First-principles data

amorphous oxide with a metal composition of In:Ga:Zn = 2:3:1, O atom (neighbours Zn at 2.03 Å (which has 5 O), In at 2.11 Å (6 O), In at 2.12 Å (5 O), In at 2.34 Å (6 O)), undefected host, quenched structure no. 7, broadening width 1 eV, energies corrected to reproduce the experimental peak in ZnO by r²SCAN with half a core hole (remark: not checked against measurements; a learned potential made the glass) → O K-edge σ$_{abs}$ at peak 1 of 4 1.16 Mb, σ$_{peak}$ (O K-edge, 2nd of 4 peaks) 1.07 Mb, peak absorption cross section σ$_{peak}$ at the oxygen K edge (3rd peak out of 4) 0.92 Mb, O K-edge absorption cross section at the 4th of 4 peaks 0.39 Mb
α-Al2O3 (R-3c), Ga on Al's site next to La on Al's site, charge -1, spin 1/2, about C1 symmetry, nucleus: O with 2 Al at 1.79 to 1.90 Å, 1 Ga at 2.12 Å and 1 La at 2.13 Å, 2.12 Å from the atom with the most spin by DD-PBE0 on HSE06 geometries (remark: this charge is never the stable one) → ¹⁷O isotropic hyperfine coupling constant -40.7 MHz, anisotropic part b of the ¹⁷O hyperfine interaction (A∥ = a$_{iso}$ + 2b) -6.98 MHz, ¹⁷O quadrupolar coupling constant C$_{Q}$ 3.75 MHz, spin-up minus spin-down electron count in the atom's Voronoi cell 0.046 electrons
non-crystalline HfO$_{2}$ carrying 6.7 OH per nm² of surface, surface O atom (bonded to Hf, and to W of the adsorbate; 0.1 Å above the adsorbate-free surface's top heavy atom) beside reacted WCl6 (split into Cl5W (on Hf and O) and Cl (on Hf)), at a coverage of 0.84/nm² by r²SCAN ΔSCF on r²SCAN+rVV10 geometries (remark: its lab check passed, but had no case like this; one small patch, and a learned potential made the glass; other products may be lower) → O 1s initial-state shift vs. the substrate line 2.37 eV
NiCp(NO) adsorbed on Al/Ni-terminated NiAl(110) precovered with 12.8 Al per nm², simulation cell of 0.94 nm² in the surface plane by rev-vdW-DF2 (remark: the surface itself rearranges) → Ni–N bond length in the adsorbate 2.04 angstrom, N–O bond length in the adsorbate 1.54 angstrom
reaction SiH$_{2}$I$_{2}$* → SiHI$_{2}$* + H* on Si-terminated CoSi$_{2}$(111) precovered with 0.7 iPr-dad per nm², 1.49 nm² cell, iPr-dad: 1,4-diisopropyl-1,4-diazabutadiene by harmonic transition-state theory on r²SCAN+rVV10//rev-vdW-DF2 (remark: the same calculation in rev-vdW-DF2 missed its lab check on clean surfaces' barriers; the saddle is mainly another motion than the bond's breaking) → 200 °C forward rate constant, log10(k/s⁻¹) 9.7, 300 °C forward rate constant, log10(k/s⁻¹) 10.1, 400 °C forward rate constant, log10(k/s⁻¹) 10.4, base-10 logarithm of the per-site reverse rate constant in s⁻¹ at 300 °C and unit coverages -3.8, log₁₀ of the reaction probability per gas-surface collision at 300 °C, without blocking by the layer -1.3
RhSi (No. 62), point defect $\mathrm{Ru_{Rh}}$ by r2SCAN → Bader charge on Ru -0.69 e, Ru magnetic moment 0 μB, V$_{rel}$ -0.3 Å^3, nearest Ru–Si separation 2.41 angstrom, nearest Ru–Rh separation 2.86 angstrom
short-circuited CoSi$_{2}$(001)/Hf$_{0.5}$Zr$_{0.5}$O$_{2}$(001)/CoSi$_{2}$(001) capacitor with a ferroelectric Pca2_1 film and Si-terminated electrodes, 8 cation planes thick, ordered alloy, fluorite-type CoSi2 strained to fit the film, abrupt single-domain model, polarization counted from cubic fluorite, with 1/2 F added for each outermost cation at its top interface, polarized away from the top interface, at the interface that the polarization points away from by r²SCAN+rVV10 (remark: not checked against measurements; the electrode is strained by up to 5.1%; an electrode reconstructed) → areal number density of film O to electrode Si contacts 7.6 per nm², shortest contact distance between film O and electrode Si atoms 1.68 angstrom, average O(film)–Si(electrode) contact distance 1.69 angstrom, areal number density of film F to electrode Si contacts 3.8 per nm², shortest contact distance between film F and electrode Si atoms 1.74 angstrom, average F(film)–Si(electrode) contact distance 1.74 angstrom
reaction Ru(dmbd)(CO)3* → Ru(CH3C(CH)C(CH2)CH3)(CO)3* + H* on Ru(10-15) precovered with 11.8 H per nm², 1.69 nm² cell, dmbd: 2,3-dimethylbutadiene by r²SCAN+rVV10//rev-vdW-DF2 (remark: the same calculation in rev-vdW-DF2 missed its lab check on clean surfaces' barriers) → TS energy vs. gas-phase reactant -2.59 eV
additional molybdenum atom in the amorphous Hf$_{2}$Si$_{2}$O$_{5}$N$_{2}$ matrix, charge state +2, ground-state site in each structural model, averaged over models by r2SCAN (remark: this method missed its lab check; a learned potential made the glass) → nearest-neighbor distance of Mo 2.10 angstrom
bare Ta(110), ordered monolayer of the thiol C11H22S (R-SH → RS* + ½ H2, R = undec-10-enyl), 3.72 molecules per nm², 2 per cell by r²SCAN+rVV10 on rev-vdW-DF2 geometries (remark: not checked against measurements) → energy change per molecule on reaction of the gas with the uncoated surface (negative if energy is released) -3.93 eV, work function of the unfunctionalized surface 5.00 eV
ZnSnO$_{3}$ (amorphous), reaction Zn-O + HCl → Zn-Cl + H-O of one molecule with one Zn-O bond, product, at a typical 1.93 Å Zn–O bond, attacked Zn bonded to 4 O, leaving O to 3 Zn and 1 Sn at 110°, 119° and 126° to the bond by r²SCAN+rVV10 (remark: a learned potential made the glass; other bonds change too; the molecule falls apart with no barrier; the attacked bond doesn't fully break) → Zn–O distance for the scissile bond (attacked to departing atom) 2.06 angstrom, internuclear distance r between the attacked zinc and the chlorine of the attacking molecule 2.26 angstrom, Cl(molecule)–H(transferred) distance 3.89 angstrom, distance d(O–H) between the leaving and transferred atoms 1.00 angstrom
β-phase Si$_{3}$N$_{4}$ (0001) surface functionalized with NH$_{2}$ at 6.0 groups/nm² and NH at 6.0 groups/nm², etch step (*N)2(*NH)ZrF + HF(g) + H2O(g) → (*N)2ZrF2···*NH2 + H2O(g) (HF adding across the Zr-N back bond (to *NH), with H2O as the proton's relay; Zr in place of the reacting Si atom; the site also has a dative bond to *NH), periodic slab with a lateral area of 1.50 nm² by transition-state theory on HSE06-D3(BJ)//r²SCAN+rVV10 (remark: r2SCAN+rVV10 missed its lab check on barriers; a proton is already shared or passed in the adsorbed state) → log10 of the forward rate constant (s⁻¹) at 25 °C, starting from the adsorbed reactant 2.4, log10 of the forward rate constant (s⁻¹) at 250 °C, starting from the adsorbed reactant 6.6, log10 of the forward rate constant (s⁻¹) at 600 °C, starting from the adsorbed reactant 8.7
NiSi$_{2}$ (No. 225), Al randomly substituted for Si, 18% of Si sites, equivalent to 12.1 per 100 total lattice sites by r²SCAN on PBEsol geometries → electronic density of states at the Fermi energy, N(E$_{F}$) 0.14 states/(eV atom)
[Ce(C$_{6}$H$_{5}$O$_{3}$)(H$_{2}$O)$_{6}$]2+ in water, dodecahedral, doublet, ligand bound by 1 carbonyl O and 1 phenolic O; ligand, in any protonation state: maltolate by ωB97M-V/SMD//B3LYP-D4 with 12 explicit outer waters → intrinsic atomic orbital charge summed over the explicit outer waters 0.42 e
acid hydrolysis of the Zn–S bond in the ZnS cluster model Zn(OH)(H$_{2}$O)$_{2}$-SH by aqueous H$_{3}$O⁺, 1 M etchant, +3 explicit H2O, hydrolytic cleavage by r²SCAN-D4/SMD//B3LYP-D4 (remark: this method missed its lab check; includes the metal's uptake of water; the metal may hold too few waters) → G(reactant complex) − G(separated reactants) at 25 °C -44.1 kJ/mol, ΔG$_{TS}$ relative to the free reactants for Zn–S bond scission at 25 °C 11.8 kJ/mol, relative Gibbs energy of the post-reaction complex (25 °C, separated reactants as zero) -10.0 kJ/mol
cleavage of iodine from surface-bound SiHI$_{2}$, with SiHI and I both staying adsorbed, on Mo$_{5}$Si$_{3}$(110) terminated by silicon by harmonic transition-state theory on RPBE//rev-vdW-DF2 → 200 °C forward rate constant, log10(k/s⁻¹) 7.5, 300 °C forward rate constant, log10(k/s⁻¹) 8.4, 400 °C forward rate constant, log10(k/s⁻¹) 9.0, base-10 logarithm of the per-site reverse rate constant in s⁻¹ at 300 °C and unit coverages 4.1
TaB$_{2}$ (No. 191), vacancy-mediated migration of Au, substituting for Ta, as a complex with a vacant Ta site by RPBE on r²SCAN geometries (remark: the same calculation in r2SCAN missed its lab check) → Q at fixed vacancy concentration 4.44 eV
reaction Hf(CH3O)(MeCp)(CH3)* → Hf(CH3O)(MeCp)* + CH3* on Hf/N-terminated HfN(100) by optB88-vdW//rev-vdW-DF2 (remark: the same calculation in rev-vdW-DF2 missed its lab check; the saddle has no imaginary mode on a rigid slab) → barrier height from the adsorbed reactant to the transition state 0.64 eV
Ge–H bond oxidation in Ge(GeH$_{3}$)(OH)$_{2}$-H (germanium cluster model) by aqueous H$_{2}$O$_{2}$, 3 extra explicit H2O, [etchant] = 1 M, multistep oxidation pathway by ωB97M-V/C-PCM//B3LYP-D4 (remark: this method missed its lab check; in ωB97M-V/SMD it lies below a neighboring minimum, so is no barrier from that side) → relative Gibbs free energy of TS1 (Ge-O bond forming and 2 H transfers, 25 °C, separated reactants set to zero) 83.7 kJ/mol
interstitial H in amorphous Sn-Zn oxide (Sn:Zn = 2:1), 12 sampled sites that can trap electrons, Fermi level at the conduction band minimum by r2SCAN (remark: a learned potential made the glass; not checked against measurements) → share of sites most stable in charge state +1 100 %
(CH$_{3}$)$_{3}$CNH$_{2}$* → CH$_{3}$C(CH$_{2}$)(CH$_{3}$)NH$_{2}$* + H* on Mo(110) already carrying 1.8 × 10¹⁴ CH$_{2}$CHCHCH$_{2}$/cm², simulation cell of 1.12 nm² in the surface plane by rev-vdW-DF2 (remark: this method missed its lab check on clean surfaces' barriers; the layer has a lower arrangement that the search missed; any barrier to entering the layer is left out) → TS energy vs. gas-phase reactant -0.54 eV
reaction Co(CO)$_{3}$(NO)* → Co(CO)$_{3}$* + NO* on Co/Si-terminated CoSi(100) precovered with 12.8 H per nm², simulation cell of 1.17 nm² in the surface plane by harmonic transition-state theory on optB88-vdW//rev-vdW-DF2 (remark: the same calculation in rev-vdW-DF2 missed its lab check on clean surfaces' barriers; the layer rearranges into a higher form than its reference, and a lower one may exist; only an estimate, as no saddle converged; may be too fast, as any rise to the separated fragments isn't counted; further bonds break past the saddle) → log₁₀ of the reaction probability per gas-surface collision at 300 °C, without blocking by the layer -7.0
GeTe (No. 160), polar rhombohedral structure, in uniaxial strain normal to (0001), lateral lattice held by RPBE → true axial stress σ$_{t}$ under 1.2% tensile strain 0.21 GPa, true axial stress σ$_{t}$ under 3% tensile strain 0.46 GPa, true axial stress σ$_{t}$ under 6% tensile strain 0.78 GPa, true axial stress σ$_{t}$ under 6.8% tensile strain 0.79 GPa, true axial stress σ$_{t}$ under 7.5% tensile strain 0.82 GPa, true axial stress σ$_{t}$ under 9% tensile strain 0.88 GPa
Br-covered Ir(100) at a coverage of 10.2 Br atoms/nm², starting from the clean surface, lateral cell area of 1.18 nm² by r²SCAN+rVV10 (remark: from a provisional projection) → avg. ICOHP (Ir–Ir back bonds, intact), before modification, surface Ir binding 1 added Br -1.62 eV, mean ICOHP of remaining iridium–iridium back bonds after the modification at surface Ir attached to 1 added Br -1.53 eV
amorphous oxide with a metal composition of In:Ga:Zn = 2:1:1, Ga atom (neighbours O at 1.82, 1.82 and 1.94 Å; H at 1.63 Å; nearest metal In at 3.10 Å; 1.63 Å from the defect) at an O vacancy holding one H (charge +1; as H on metal; the missing O was bonded to 1 In and 2 Ga; nearest metals Ga at 1.7 Å, Ga at 2.2 Å, In at 2.3 Å, In at 3.0 Å and Zn at 3.4 Å) by LAK ΔSCF on r²SCAN geometries (remark: not checked against measurements; a learned potential made the glass; without the cell's charged background, about 0.2 eV higher per unit of positive charge) → gallium 2p core-level binding energy minus its mean value in the film without defects -0.02 eV
gallium zinc oxide (amorphous, 5 Ga per 1 Zn), O atom (bonded to 3 Ga at 1.83 to 2.02 Å), defect-free, melt-quenched sample 5 by r2SCAN (remark: such values missed their lab check; a learned potential made the glass) → electric quadrupole coupling constant C_Q of the O-17 nucleus 5.76 MHz, η$_{Q}$ 0.57
4H-SiC, point defect $\mathrm{Be_{C}}$, 4H polytype, charge +3, spin 1/2, on the quasi-cubic site of C, about C1 symmetry, nucleus: Si with 3 C at 1.82 to 1.89 Å and 1 Be at 2.24 Å, 3.4 Å from the atom with the most spin by DD-PBE0 on HSE06 geometries (remark: the isotropic part lacks core polarization) → ²⁹Si isotropic hf coupling (A$_{xx}$ + A$_{yy}$ + A$_{zz}$)/3 -102 MHz, axial spin-dipolar term b of the ²⁹Si A-tensor (A∥ = a$_{iso}$ + 2b) -24.8 MHz
non-crystalline SiO$_{2}$ carrying 4.1 OH per nm² of surface, Zn atom (bonded to 2 O of the surface) of the adsorbed product of the step O-H* + O-Zn(OH)* → (O)2Zn* + H2O (earlier: ZnMe2 binds at O-H and loses Me as CH4, then H2O replaces the grafted group's Me with OH, releasing CH4), at a coverage of 0.69/nm² by r²SCAN+rVV10 (remark: one small patch, and a learned potential made the glass; the surface is metastable, as it has a lower form; the product may have lower forms) → minimum Zn–O bond distance to the substrate 1.80 angstrom, d$_{max}$(Zn–O) to the surface 1.82 angstrom, height h above the top non-H atom of the adsorbate-free slab -0.5 angstrom
TaAl$_{3}$ (No. 139), D0₂₂ type, tensile loading along [001] superimposed on 4 GPa hydrostatic pressure held fixed, remaining stresses relaxed, stress and strain referred to the pressurized reference state by RPBE → true axial stress σ$_{t}$ under 15% tensile strain 28.0 GPa
transition state for the protolysis reaction WBr₅ + (CH₃)₂NNH₂ → W(CH₃N(CH₃)NH)Br₄ + HBr in the gas phase, doublet pathway by ωB97X-D3(BJ) → magnitude of the imaginary wavenumber 904 cm⁻¹, Hirshfeld charge of the first reactant fragment -0.31 e, total spin population on the atoms of the first reactant 0.97
tetragonal (P4mm) BaTiO$_{3}$(001) sandwiched between short-circuited Pt(001) electrodes, N = 17 cation planes, TiO$_{2}$-terminated, fcc Pt with the film's in-plane lattice constant, sharp-interface single-domain model, Sn on all terminal cation sites of the top interface, P oriented from the bottom interface toward the top by PBEsol on r²SCAN+rVV10 geometries (remark: not checked against measurements) → out-of-plane electric field in the film (negative when opposite to the polarization) 3.0 MV/cm
HfZrO$_{4}$ (No. 2), point defect $\mathrm{Mn_{i}}$, chemically ordered alloy by HSE06 (remark: a lower state may be missing; a charge may not be stable; this method missed its lab check) → maximum stable charge state 4 e